{"formula": "Ir-Rh-Al compound Ir4RhAl5", "sg": "P4/mmm", "case": "(110) surface, 4.2 Å film", "xc": "r2SCAN meta-GGA", "workfunction [eV]": 4.99}
{"formula": "Ti-Mo-Zn compound Ti3Mo2Zn", "sg": "P4/mmm", "case": "(101) surface, 12.0 Å film", "xc": "HSE06 hybrid DFT", "remark": "doubtful: the average over energy may be far from the value at the Fermi level itself, and can even change the other way", "electronic density of states near the Fermi level (within about 0.2 eV) [states/eV per atom]": 0.745}